Simulation summary

DFT-r2SCAN run on Sr2Zn17 in No. 166 finished: nearest neighbours (Zn–Zn) = 2.59 Å, nearest neighbours (Sr–Zn) = 3.19 Å
r²SCAN+rVV10 run on Ba2ZnBiP in No. 11 finished: nearest neighbours (Zn–P) = 2.26 Å, nearest neighbours (Zn–Bi) = 2.77 Å, nearest neighbours (Ba–P) = 3.07 Å